At the DFT-HSE06 level, Rb2Zn3O4 (C2/c) shows a calculated largest eigenvalue gap in the neighborhood of the Fermi level of 3.136 eV and a calculated occupied-unoccupied gap of 3.136 eV.
According to DFT (LDA), neutral V_Te (site 2 of 3) in ordered CdSe0.25Te0.75 (Pc) (32 atoms/cell) has a calculated largest eigenvalue gap in the neighborhood of the Fermi level of 0.720 eV and a calculated occupied-unoccupied gap of 0.720 eV.